## AgCu₇ (Fm3̄m, #225), H in an interstitial position (Hᵢ)
r2SCAN meta-GGA results
Eb of one added H atom: -0.27 eV
excess volume of the cell with one added H atom over the pristine cell: 2.7 Å3
difference in total cell magnetic moment (with minus without one interstitial H atom): 0.00 Bohr magnetons

## Zr₃MgN (Pm3̄m, #221), H in an interstitial position (Hᵢ)
r2SCAN meta-GGA results
Eb of one added H atom: 0.38 eV
excess volume of the cell with one added H atom over the pristine cell: 0.3 Å3
difference in total cell magnetic moment (with minus without one interstitial H atom): 0.00 Bohr magnetons